Computed values

Calculations on a single Co adatom on Ru(0001) with In in a quarter of its top layer with PBEsol (remark: the added element's arrangement is assumed) yield a distance to the nearest Ru atom (at the easiest hop's saddle) of 2.17 Å, a height above the clean surface's outermost atom (at the easiest hop's saddle) of 1.31 Å, a Bader charge (at the easiest hop's saddle) of 0.08 e and a magnitude of its Hirshfeld spin moment (at the easiest hop's saddle) of 1.69 μB.